{"formula": "Si (elemental silicon)", "case": "B-Ga pair (B_{Si}–Ga_{Si}), charge -1, spin 1/2, about C3v symmetry, nucleus: Si with 4 Si at 2.36 to 2.40 Å, 3.63 Å from the atom with the most spin, mean of 3 alike", "xc": "DD-PBE0 on HSE06 geometries", "remark": "probably depends on the cell's size; the isotropic part lacks core polarization", "²⁹Si isotropic hyperfine coupling constant [MHz]": -16.5, "axial spin-dipolar term b of the ²⁹Si A-tensor (A∥ = a_iso + 2b) [MHz]": -5.48}